DFT results

| compound | symmetry | case | theory | mean density of states in a window of roughly ±0.4 eV centred on EF [states/eV per atom] |
|---|---|---|---|---|
| TiHfO | P2/c | SL with (m, n) = (2, 2) | TPSS | 0.351 |
| Pd3S | Cmcm | - | HSE06 | 0.297 |
| FeCoYSiGe | P-4m2 | SL with (m, n) = (1, 1) | WC | 0.624 |
| FeRuN4 | P21212 | 2 + 2 superlattice | HSE06 | 0.175 |